Simulation summary

RPBE//rev-vdW-DF2 run on reaction Rh(hfac)(CO)2(g) + 7/2 N2O(g) → Rh(s) + 5/2 CF2O(g) + 1/2 CO2(g) + 4 CO(g) + 7/2 N2(g) + HF(g), hfac: hexafluoroacetylacetonate (remark: this method missed its lab check, putting depositions too far uphill) finished: reaction energy without zero-point or thermal corrections = -5.82 eV, Gibbs free energy change at 200 °C for gaseous reactants and products each at 1 bar = -11.62 eV, Gibbs free energy change at 300 °C for gaseous reactants and products each at 1 bar = -12.71 eV, Gibbs free energy change at 400 °C for gaseous reactants and products each at 1 bar = -13.81 eV
r2SCAN+rVV10 with HSE06 band edges run on wurtzite cadmium(II) selenide, substitutional Hf impurity at the Cd site, Δμi = 0 for all elements, relative to the elemental phases (remark: not checked against measurements) finished: E_form (EF at midgap) = -1.37 eV, thermodynamically stable charge state at EF = E_VBM + Eg/2 = 2 e
PBEsol with a finer k-mesh on r2SCAN+rVV10 geometries run on MFM capacitor at 0 V (ferroelectric: Pca21 Hf0.5Zr0.5O2 (001), both electrodes: Si-terminated WSi2 (001)), 8 cation planes thick, ordered alloy, tetragonal WSi2 strained to fit the film, abrupt single-domain model, polarization counted from cubic fluorite, polarized from bottom to top, with one O moved from the film's outermost layer into the electrode at the bottom interface, one per 53 Å², neutral cell (remark: not checked against measurements; an unfinished lab check has two electrodes in the wrong order) finished: total-energy change for uptake of that oxygen atom by the electrode = 3.46 eV
RPBE-D3//r2SCAN+rVV10 run on AlMe2Cl adsorbed on α-cristobalite SiO2(101) with 4.9 NH2 per nm², coverage 0.61 per nm², intact (remark: not checked against measurements; the surface is metastable, as it has a lower form) finished: adsorption energy relative to ½ [AlMe2Cl]2 = -1.05 eV
LAK on r2SCAN geometries run on amorphous InGaZnO4 (a-InGaZnO4), Zn atom (neighbours O at 1.92, 1.95 and 2.02 Å; nearest metal In at 2.84 Å; 1.87 Å from the defect) at an O vacancy (charge +1; the missing O was bonded to 3 In and 1 Zn; nearest metals In at 1.8 Å, Zn at 1.9 Å, In at 2.5 Å, In at 2.6 Å and Ga at 3.5 Å) (remark: a learned potential made the glass; this form is never the stable one in HSE06) finished: Ns↑ − Ns↓ in the atom's PAW sphere = 0.024 electrons, p-projected spin density integrated over the atomic PAW sphere = 0.038 electrons, d-projected spin population within the atomic PAW sphere = 0.023 electrons
r2SCAN+rVV10 run on α-SnO (P4/nmm), Ta on Sn's site finished: net atomic charge of Ta from Bader analysis, defect charge state +2 = 2.27 e, net atomic charge of Ta from Bader analysis, defect charge state +1 = 2.02 e
rev-vdW-DF2 run on Ni(EtCp)2 adsorbed on Ni/Si-terminated NiSi(111) precovered with 2.6 Si per nm², 1.54 nm² cell finished: net Bader charge of the adsorbate = -1.00 e, adsorption-induced work function shift Δφ = -0.57 eV, top harmonic vibrational frequency of the adsorbed species = 3149 cm^-1
r2SCAN molecular dynamics run on bare α-Al2O3(0001), recoil ejection of Al from the surface, kick along the outward normal to the Al atom, which has 3 Al-O bonds to the surface and is outermost, 1.37 nm² cell at 0 K, one trajectory after a recoil of 16.96 eV finished: attractive force drawing Al back to the surface after 51.98 fs = 1.38 eV/Å, attractive force drawing Al back to the surface after 63.35 fs = 0.85 eV/Å
ωB97X-D3(BJ) run on gas-phase proton-transfer reaction Ga(C2H5)3 + HCl → Ga(C2H5)2Cl + C2H6 finished: newly formed Ga–Cl bond distance in product 1 = 2.17 Å, Ga-Cl Mayer BO (bond formed, product 1) = 1.03, q_Hirshfeld(Ga) in product 1 = 0.51 e, r_H–C (new bond in product 2) = 1.10 Å, Mayer bond order of the new H-C bond in the second product = 0.98
r2SCAN meta-GGA run on copper (Cu) (#225), iridium on the copper sublattice at the γus configuration for (110) slip by 1/2[1-10] (remark: not checked against measurements) finished: E_seg at the site nearest the fault plane, negative for binding = 0.271 eV, E_seg at the most stable site near the fault, negative for binding = 0.006 eV
r2SCAN+rVV10//rev-vdW-DF2 run on acac loss from adsorbed Zn(C2H5)(acac), giving Zn(C2H5)* + acac*, on Ru(0001), acac: acetylacetonate (remark: this method puts whole depositions too far uphill) finished: energy of reaction with all species adsorbed separately = 0.06 eV
r2SCAN+rVV10 run on one W atom adsorbed on a freestanding 1H-MoS2 monolayer bearing one upper-surface V_S, at 2% biaxial tension (remark: not checked against measurements) finished: penetration barrier from above, relative to the landing site = 2.29 eV, Ea for penetration of the sheet from below, from the landing site = 1.98 eV, cross-layer diffusion barrier from the global-minimum site = 2.41 eV
HSE06+rVV10 on r2SCAN+rVV10 geometries run on one molybdenum atom on an unsupported 1H-MoS2 monolayer with two neighbouring sulfur vacancies on the upper side (remark: not checked against measurements; from below, a trap on the path costs more to leave) finished: penetration barrier from above, relative to the landing site = 2.60 eV, Ea for penetration of the sheet from below, from the landing site = 0.45 eV
r2SCAN+rVV10 run on MoCl5 adsorbed on fluorinated monoclinic ZrO2(-111), with 18.0 F per nm², coverage 0.75 per nm², intact (remark: the surface is metastable, as it has a lower form; a bond of the surface opens) finished: net Bader charge of the adsorbate = 0.13 e, adsorption-induced vacuum level shift = -0.46 eV, adsorbate magnetic moment, Hirshfeld spin analysis, magnitude = 0.97 μB
RPBE-D3//r2SCAN+rVV10 run on adsorbed B2H6 on clean InP(110), intact molecule, surface coverage 0.68 nm^-2 (remark: the same calculation in r2SCAN+rVV10 missed its lab check) finished: adsorption energy, negative when adsorption is favourable = -0.27 eV
HSE06 hybrid DFT run on F on O's site in amorphous Ga-Zn oxide (Ga:Zn = 5:1), at an O site originally bonded to Ga at 1.87 Å, Ga at 1.93 Å, Ga at 1.95 Å (remark: a learned potential made the glass; not checked against measurements; one site in one model; includes a lasting rearrangement of the glass) finished: (1+/1-) thermodynamic transition level below the conduction band edge = -0.10 eV
DFT (PBEsol) run on SnSc3B (#221), crystal structure from r2SCAN finished: resistivity–mean free path product, constant-λ approximation = 52.5 ×10⁻¹⁶ Ω m²
RPBE on r2SCAN geometries run on hafnium(III) nitride (HfN) (#225), Si diffusing by the vacancy mechanism, N-site substitutional–vacancy pair, vacancy also on the N site (remark: not checked against measurements; activation energies built on it missed their lab check) finished: barrier to long-range 3D migration = 3.39 eV, E_saddle,max (solute hops) − E_min (solute–vacancy pair) = 3.39 eV
transition-state theory on r2SCAN+rVV10 with PBEsol's prefactor run on a single Ru adatom on Ti(0001) under 3% of biaxial compression (remark: not checked against measurements; probably depends on the cell's size; the clean slab's structure differs between functionals) finished: jump rate per path along the easiest diffusion direction at 25 °C = 1.9e+08 s⁻¹, jump rate per path along the easiest diffusion direction at 100 °C = 1.3e+09 s⁻¹, jump rate per path along the easiest diffusion direction at 250 °C = 1.1e+10 s⁻¹, jump rate per path along the easiest diffusion direction at 400 °C = 3.6e+10 s⁻¹
r2SCAN meta-GGA run on InMo6S8 (R-3) finished: unit-cell parameter a referred to hexagonal axes = 9.401 Å, cell dimension c referred to hexagonal axes = 10.928 Å
r2SCAN+rVV10 run on Ga dangling bond with two As and one O back-bond near the Al2O3/cation-terminated In0.5Ga0.5As(001) interface, 0.5 Å into the In0.5Ga0.5As from interface 1, the upper cation-terminated (001) face of In0.5Ga0.5As against Al2O3, total charge 0, reaction: Ga• + H2 → Ga-H + H (remark: one path at one site in one model; the released atom ends up bonded, not free; not checked against measurements) finished: formation energy of the initial state from the neutral dangling bond and gas-phase H2 = -0.14 eV, transition-state energy relative to the isolated neutral dangling bond and gas-phase H2 = 0.75 eV, reaction energy referenced to isolated reactants, with the products fully separated = 1.53 eV
HSE06-D3(BJ)//r2SCAN+rVV10 run on amorphous HfO2 with 6.7 OH per nm², carrying the product of O-H* + RuCp2 → O-Ru(C5H5)* + CpH, H2 adsorbed, 1.19 nm² supercell (remark: not checked against measurements; one patch of a glass that a learned potential made; the reference surface relaxed to a lower form) finished: E_ads of the molecule (negative = bound) = -0.27 eV
optB88-vdW//rev-vdW-DF2 run on SiH2F* → SiH2* + F* on Mo(111) (remark: the same calculation in rev-vdW-DF2 missed its lab check) finished: activation energy from the adsorbed reactant = 0.41 eV
r2SCAN + Boltzmann transport with a constant mean free path run on CuCa (#11), at the r2SCAN equilibrium geometry, lattice constants ordered b < a < c (remark: not checked against measurements) finished: orbital contribution to the transverse MR ratio (3-axis avg., B·λ = 100 T·nm) = 5.0 %, orbital contribution to the transverse MR ratio (3-axis avg., B·λ = 1000 T·nm) = 85 %, orbital Δρ∥/ρ0 averaged over three axes at Bℓ = 100 T·nm = 1.8 %, orbital Δρ∥/ρ0 averaged over three axes at Bℓ = 1000 T·nm = 20 %